Calculated properties

MACE-MPA-0 (machine-learned potential) gives Na incorporated on the K sublattice in Cs5KBi2 in P-6m2, No. 187 (site fraction 1/4) a ΔE_sub of 0.1 eV.
N12 predicts that Br incorporated on the Se sublattice in CuIn2S2Se2 in C2, No. 5 (site fraction 1/10) (remark: doubtful: it includes the strain energy of another functional's geometry) has a ΔE_sub of -0.9 eV.
r2SCAN gives Zr incorporated on the Ti sublattice in TiRh5 in Cmmm, No. 65 (site fraction 1/6) a ΔE_sub of 0.0 eV.
PET-MAD-S 1.6 (machine-learned potential) predicts that Hg incorporated on the Al sublattice (next to 5 Al, 2 Rh and 2 Ti) in Ti2RhCuAl8 in P4/mmm, No. 123 (site fraction 1/16) has a ΔE_sub of 0.8 eV.
HSE06 predicts that Mg incorporated on the Pd sublattice in VPd3 in Pm-3m, No. 221 (site fraction 1/24) (remark: doubtful) has a ΔE_sub of -2.1 eV.
PBEsol predicts that S incorporated on the Br sublattice (next to 3 Na and 3 Sn) in a sheet of NaSnBr3 (site fraction 1/12) has a ΔE_sub of 1.7 eV.
PET-MAD-S 1.6 (machine-learned potential) gives P incorporated on the S sublattice (site 4 of 8) in Ta2NbWS8 in P3m1, No. 156 (site fraction 1/32) (remark: doubtful: it includes the strain energy of another functional's geometry) a ΔE_sub of 2.0 eV.
r2SCAN predicts that Ag incorporated on the Mg sublattice (next to 1 Bi, 1 In and 10 Mg) in Mg14InBi in P-6m2, No. 187 (site fraction 1/42) has a ΔE_sub of -0.2 eV.
HSE06 predicts that Mg incorporated on the Al sublattice (site 4 of 4) in In3Al4As4Sb3 in Cm, No. 8 (site fraction 1/12) (remark: doubtful: the k-mesh, or the interpolation on it, may be too coarse) has a ΔE_sub of 0.5 eV.
PBEsol predicts that In incorporated on the Pd sublattice in Zr3PtPd2Zn3 in P31m, No. 157 (site fraction 1/6) has a ΔE_sub of 1.2 eV.
r²SCAN+rVV10 predicts that Sn substituting for Co in C15 NbCo2 in Fd-3m (1 in 16) has a ΔE_sub of 0.3 eV.
PBEsol gives S incorporated on the Ga sublattice in Ga2Te5 in I4/m, No. 87 (site fraction 1/8) a ΔE_sub of 2.2 eV.
MACE-MPA-0 (machine-learned potential) predicts that Pd substituting for Cu (site 1 of 3) in Zr2NiCu3Si4 in P-4m2 (1 in 12) has a ΔE_sub of -0.7 eV.
MACE-MPA-0 (machine-learned potential) predicts that Si incorporated on the Ge sublattice (site 2 of 3) in CaGeO3 wollastonite (site fraction 1/6) has a ΔE_sub of -3.5 eV.
r2SCAN gives Zn incorporated on the Cu sublattice in La2Cu2O5 in Pbam, No. 55 (site fraction 1/8) a ΔE_sub of -1.3 eV.
HSE06 predicts that Li incorporated on the Cu sublattice in SrAu4CuGa2 in R-3m, No. 166 (site fraction 1/4) has a ΔE_sub of -1.1 eV.
HSE06 predicts that Pb substituting for Ge (site 1 of 3) in RhGe4 in P3121 (1 in 24) has a ΔE_sub of 0.9 eV.
r2SCAN predicts that Co incorporated on the Ru sublattice in SrRuIr2Ga4 in R-3m, No. 166 (site fraction 1/4) has a ΔE_sub of 0.4 eV.
r2SCAN gives Hf substituting for Sr in SrCoGa5 in P4/mmm (1 in 4) a ΔE_sub of -1.2 eV.
rVV10 predicts that Br incorporated on the Te sublattice (next to 3 Al) in Ga3AlTeSe3 in P3m1, No. 156 (site fraction 1/6) has a ΔE_sub of 0.1 eV.
SevenNet-l3i5 (machine-learned potential) predicts that F incorporated on the O sublattice in Ba2SrRuO6 in R-3, No. 148 (site fraction 1/18) (remark: not the ground state) has a ΔE_sub of -2.6 eV.
PBEsol predicts that Zn incorporated on the Ni sublattice in AuNiBi in F-43m, No. 216 (site fraction 1/8) has a ΔE_sub of 0.1 eV.
r²SCAN+SOC predicts that Ba substituting for Sr (4-fold site) in Sr5Ag3 in Fmmm (1 in 20) (remark: doubtful: it includes the strain energy of another functional's geometry) has a ΔE_sub of 0.1 eV.
r2SCAN predicts that C incorporated on the Al sublattice in CuAl2O4 in I41/amd, No. 141 (site fraction 1/8) (remark: doubtful: it includes the strain energy of another functional's geometry) has a ΔE_sub of 7.0 eV.